First-principles data

pristine TiN(100), reaction Mo(CO)6 → Mo(CO)5* + CO* at a full inhibitor layer of pyridine (bound by pyridine → C5H4N* + ½ H2; 4.5 per nm²), less one molecule per cell,, surface cell area 1.78 nm² | r2SCAN+rVV10 (remark: not checked against measurements) | transition-state energy relative to the separated reactants 0.57 eV | increase in TS energy caused by the inhibitor, relative to the uninhibited surface, each at its best site 1.65 eV | energy of the adsorbed products relative to the separated reactants -0.28 eV
clean Ru(0001), reaction HfCp2Me2 → C12H15Hf* + H* (by C-H scission; HfCp2Me2 = bis(cyclopentadienyl)dimethylhafnium) at a full inhibitor layer of (dimethylamino)trimethylsilane (bound by SiMe3(NMe2) → SiC5H14N* + ½ H2; 1.9 per nm²), less one molecule per cell,, surface cell area 1.57 nm² | rev-vdW-DF2//r2SCAN+rVV10 (remark: not checked against measurements; an unconfirmed saddle; the inhibitors move aside, over an unknown barrier) | transition-state energy relative to the separated reactants -1.00 eV | energy barrier with respect to the adsorbed state 0.14 eV | increase in TS energy caused by the inhibitor, relative to the uninhibited surface, each at its best site 0.03 eV
amorphous HfO<sub>2</sub> with 6.7 OH/nm², reaction C6H6O3P* + H* → C6H6 + HO3P* at a full inhibitor layer of phenylphosphonic acid (bound by PhPO3H2 + OH* → PC6H5O3* + H* + H2O; 3.3 per nm²), surface cell area 1.19 nm² | transition-state theory on HSE06-D3(BJ)//r2SCAN+rVV10 (remark: r2SCAN+rVV10 missed its lab check on layers' densities and losses; one patch of a glass that a learned potential made) | Arrhenius activation energy of the forward reaction at 250 °C 2.76 eV | log10[k₊ (s⁻¹)] for the forward reaction at 250 °C -13.4
methylated amorphous SiO2 (a model of SiOCH), with 2.8 Si-CH3 and 1.4 OH per nm², reaction O-H* + Ir(MeCp)(chd) → O-Ir(MeCp)(chd·H)* (Ir(MeCp)(chd) = (1,3-cyclohexadiene)(methylcyclopentadienyl)iridium), 1.45 nm² cell | r2SCAN+rVV10 (remark: one patch of a glass that a learned potential made; the slab may have a lower form) | partial charge of the reacting O atom at the transition state from Bader analysis -1.58 e | partial charge of the reacting H atom at the transition state from Bader analysis 0.15 e | partial charge of the reacting Ir atom at the transition state from Bader analysis 0.73 e | partial charge of the reacting C atom at the transition state from Bader analysis -0.05 e
clean W(110), reaction Ru(tmm)(CO)3 → C7H5O3Ru* + H* (by C-H scission; Ru(tmm)(CO)3 = tricarbonyl(trimethylenemethane)ruthenium) at a full inhibitor layer of butanethiol (bound by BuSH → C4H9S* + ½ H2; 6.1 per nm²), lateral cell area 1.48 nm², under 10 Pa of gas | transition-state theory on r2SCAN+rVV10 (remark: not checked against measurements; a structure isn't fully relaxed; from a constrained structure, not a true saddle; with estimated vibrations) | activation energy for reaction out of the adsorbed state from the Arrhenius equation at 250 °C 4.20 eV | log10(ν / s⁻¹) of the reaction out of the adsorbed state at 250 °C 10.3 | log10 of the forward rate constant from the adsorbed state (s⁻¹) at 250 °C -30.1 | base-10 logarithm of the reactive sticking coefficient, 250 °C -45.6